Computed values

At the PBEsol on r2SCAN+rVV10 geometries level, bulk tetragonal (P42/nmc) Hf0.5Zr0.5O2 (remark: not checked against measurements) shows a relative energy ΔE referenced to monoclinic P21/c bulk of 106.6 meV per cation.
At the PBE0-D3(BJ)//ωB97X-D3(BJ) level, the gas-phase dissociative electron attachment e⁻ + SiH2MeCl → SiH2Me⁻ + Cl (remark: not checked against measurements) shows a thermochemical threshold E$_{th}$(0 K) of 3.69 eV.